Task: estimate the DFT (r2SCAN) result for the (1 0 1) facet of tetragonal Ba$_4$Sr$_4$Ca$_5$ (I4/m) (11.0 Å slab).
Answer: vacuum work function 2.52 eV

Task: estimate the LAK result for Li4Bi4Se3S (Cm) (remark: doubtful: it includes the strain energy of another functional's geometry).
Answer: LiBiS–LiBiSe mixing energy (P21/m endmembers as reference) 0.731 meV per atom

Task: estimate the MEAM (force field) result for the (10$\bar{1}$0) facet of trigonal FeCo$_3$ (P$\bar{3}$m1) (6.4 Å slab).
Answer: surface energy 2.02 J/m2

Task: estimate the DFT (r2SCAN) result for neutral carbon in an interstitial position in tetragonal MgTi$_2$Pt$_2$ (P4/mbm) (supercell size: 30 atoms).
Answer: maximum change in position of a host atom 0.308 Å

Task: estimate the DFT (r2SCAN) result for the (11-20) surface of LaOH (R-3m) (10.0 Å film).
Answer: valence band maximum below the vacuum level 4.14 eV

Q: What does DFT (r2SCAN) give for the (11-20) surface of CrCdO6I (P312) (10.2 Å film) (remark: not the ground state; doubtful: two programs disagree under PBEsol)?
A: The largest single-site spin moment (m$_{max}$) is 2.441 Bohr magnetons.

Task: estimate the r²SCAN+rVV10 result for P substituting for Se (site 2 of 5) in Cd7ZnSe5Te3 (Pm) (1 in 10) (remark: doubtful: the moment doesn't fit the electron count, so bands are partly filled on this k-mesh).
Answer: total magnetization of the cell 0.517 Bohr magnetons and largest single-site spin moment (m$_{max}$) 0.153 Bohr magnetons

Q: What does hybrid DFT (HSE06) give for a substitutional aluminum impurity at the magnesium site in tetragonal MgCd$_3$S$_4$ (P$\bar{4}$m2) (substitution level 1/4)?
A: The calculated largest gap near E$_F$ is 2.332 eV and the calculated highest occupied to lowest unoccupied eigenvalue gap is 0.000 eV.